We ran r2SCAN+rVV10 on the (001) surface of (C2SF7)(AsF6) (P21/c) (remark: perhaps lowered by a distortion) and found that its surface energy σ is 0.10 J/m2.